Calculated properties

Within HSE06+D3(BJ), Bi3SbSe2Te4 (Pm, No. 6) is found to have a calculated bandgap energy of 0.33 eV. gallium antimonate (F-43m, No. 216) was studied in r²SCAN, where its calculated bandgap energy equals 2.78 eV. Within LMBJ, InGaAlN3 (P3m1, No. 156) (under an applied pressure of 10 GPa) is found to have a calculated bandgap energy of 1.94 eV. In the lab, unstrained MgSe (zinc blende, F-43m) shows a band gap of 4.05 eV (300 K). MgSe (R3m) (+2% uniaxial strain along [1-100]) was studied in HISS, where its calculated bandgap energy equals 4.02 eV.